tetragonal perovskite NaTaO3 was studied in r2SCAN, where its theoretical density equals 7.05 g cm⁻³, its signed distance to the hull of all other phases (positive above) equals 9 meV per atom and its cohesive energy (E_coh) equals 6.38 eV atom⁻¹. Measurements on NaTaO3 (Pnma) find a density of 7.127 g/cm³ (single crystal).
CsPbBi [Pnma] was studied in HSE06, where its calculated bandgap equals 1.1 eV.
Mo3As5 [Cm] was studied in r²SCAN+rVV10, where its theoretical density equals 7.94 g cm⁻³, its signed distance to the hull of all other phases (positive above) equals 84 meV per atom, its cohesive energy (E_coh) equals 4.39 eV atom⁻¹ and its D(EF) equals 0.28 per eV per atom.
Ni2CuC2 [P-3m1, trigonal] was studied in r2SCAN, where its formation energy equals 0.1 eV atom⁻¹.
Within r²SCAN+rVV10, PtIn2GeS5 [P-1, triclinic] is found to have a calculated bandgap of 1.1 eV.
Within r²SCAN+DMFT at 600 K, SrMoO3 [C2/c, monoclinic] (double counting: following, bands: r2scan, kelvin: 600) is found to have a magnetic-ion character at the poorer band edge in DMFT, set to 0 if gapless or if a wide band determines the gap of 0.00 %.
Within r2SCAN, the (11-21) Nb3Mn3ZnGeSi surface [P-6, hexagonal] is found to have an E_surf of 2.0 J/m2.
Within r2SCAN, BeMnS2 [R3m, rhombohedral] is found to have a cell volume per atom of 18 Å^3/atom.
NaLiO2 [Cmme] was studied in HSE06, where its calculated bandgap equals 4.9 eV.
LiLaV2O6 [Cmmm, orthorhombic] (double counting: following, bands: pbesol, kelvin: 600) was studied in PBEsol+DMFT at 600 K, paramagnetic, where its PM-state E_gap (DMFT) equals 0.0 eV, its m*/m_band (DMFT) equals 1.65, its coefficient of the T-linear electronic heat capacity per formula unit in DMFT equals 15.9 mJ/(mol K²), its largest long-time local moment (z component, paramagnetic DMFT) equals 0.41 μ_B and its maximum instantaneous local moment along a single axis (DMFT) equals 1.57 μ_B.
Ba3WInP4 [P2_12_12_1, orthorhombic] was studied in r2SCAN, where its formation energy equals -0.8 eV atom⁻¹.
Within r2SCAN, CaMnBeAs2 [P3m1, trigonal] is found to have a theoretical density of 4.28 g cm⁻³, a signed distance to the hull of all other phases (positive above) of 63 meV per atom and a cohesive energy (E_coh) of 3.75 eV atom⁻¹.
Within r2SCAN, Mn2Pd9Cd [P4/mmm, tetragonal] is found to have a shear elastic modulus of 49 GPa and a Young's modulus E of 134 GPa.
Ag2Cu2O3 [I41/amd] was studied in r²SCAN+U, where its magnetic moment per atom equals 0.0 Bohr magnetons per atom.
Within r2SCAN, Li2NiSc2S5 [R-3m] is found to have a bulk elastic modulus of 40 GPa.
La2SiO4 [P-1, triclinic] was studied in r2SCAN, where its cell volume per atom equals 16 Å^3/atom.
Within r2SCAN, GeRuO4 [Cmcm, orthorhombic] is found to have a formation energy of -1.3 eV atom⁻¹.
Ti2MnFe3 [R-3m] was studied in r2SCAN, where its magnetic moment per atom equals 1.1 Bohr magnetons per atom.
CrSn3P4 [P-1, triclinic] was studied in r²SCAN+rVV10, where its theoretical density equals 5.52 g cm⁻³, its cohesive energy (E_coh) equals 3.70 eV atom⁻¹ and its D(EF) equals 0.266 per eV per atom.
Within r²SCAN+rVV10, Pt2O2(SeO3) [Cmcm, orthorhombic] is found to have a theoretical density of 8.52 g cm⁻³, a signed distance to the hull of all other phases (positive above) of 79 meV per atom and a cohesive energy (E_coh) of 4.26 eV atom⁻¹.
Ta3CoB3 [Cmcm, orthorhombic] was studied in r2SCAN (remark: the magnetic order is undecided), where its magnetic moment per atom equals 0.0 Bohr magnetons per atom.
Ba4TiIr2O12 [R-3m, rhombohedral] was studied in LDA+U, where its spin-spiral rotation angle per unit length (generalized Bloch theorem) equals 187 ° per nm.
Within r2SCAN, the (0 1 1) Zr6O2N surface [Pnnm, orthorhombic] is found to have a workfunction of 3.0 eV.
Within spin-polarised G0W0 from HSE06 (with r²SCAN+U's spin-orbit coupling added), ilmenite-type NiMnO3 (start: HSE06) is found to have a fundamental gap from one-shot GW on top of HSE06 including spin–orbit effects of 3.47 eV, a CBM spin splitting (G0W0+SOC, HSE06 starting point) of 0.27 eV and an offset of the lowest unoccupied d level above the conduction band edge from HSE06-based G₀W₀ including spin-orbit coupling of 0.00 eV.